Crystal; Space group; System; Theory; Remark; Result
trigonal TiSn2S6; P-3m1; -; PBE; doubtful: it includes the strain energy of another functional's geometry; heat of formation -0.61 eV/atom
tetragonal Pt2Si; I4/mmm; -1% (001) biaxial strain; PBEsol+SOC; -; calculated energy band gap 0.00 eV
ScB2N3; C2/m; -; PET-OMat-S (machine-learned potential); -; atomic volume 9.1 Å3/atom
orthorhombic ZrTiN; Cmmm; uniaxial strain ∥ [010]: +2%; LDA; -; DOS within ~0.2 eV of E_F 0.594 states/eV per atom